At the r2SCAN on HSE06 geometries level, antisite Ga on the N sublattice in hexagonal GaN (charge +3, spin 1/2, about Cs symmetry, nucleus: Ga with 3 N at 1.89 Å, 3.38 Å from the atom with the most spin) (remark: this charge is never the stable one; the isotropic part lacks core polarization; in a test radical the isotropic part was over 25% off the all-electron value) shows an A_iso(⁶⁹Ga) of 45.6 MHz and a Ga-69 dipolar hyperfine constant A_dip (A∥ = A_iso + 2A_dip) of 6.62 MHz.